RbSb(PO4)2 (#147); HSE06; calculated smallest valence-to-conduction band separation at the same k-point 5.39 eV; calculated E_gap with SO coupling 5.23 eV; calculated lowest direct bandgap including spin-orbit interaction 5.39 eV
ThBrCl3 (#63); HSE06; calculated smallest valence-to-conduction band separation at the same k-point 4.30 eV; calculated E_gap with SO coupling 4.17 eV; calculated lowest direct bandgap including spin-orbit interaction 4.25 eV
La3ScO6 (#148); HSE06; calculated smallest valence-to-conduction band separation at the same k-point 5.64 eV; calculated E_gap with SO coupling 5.63 eV
Ba2NpMoO6 (#12); HSE06; calculated smallest valence-to-conduction band separation at the same k-point 1.52 eV
FrYbCoSe3 (#63); HSE06; calculated smallest valence-to-conduction band separation at the same k-point 1.57 eV
Ag2CuHgCl6 (#1); r2SCAN+rVV10; calculated smallest valence-to-conduction band separation at the same k-point 0.80 eV; calculated E_gap with SO coupling 0.67 eV
BaLuCuSe2S (Cmcm); HSE06; calculated smallest valence-to-conduction band separation at the same k-point 2.18 eV; calculated E_gap with SO coupling 1.79 eV
AgH3C5O3S (P-1); HSE06; calculated smallest valence-to-conduction band separation at the same k-point 3.81 eV; calculated E_gap with SO coupling 3.70 eV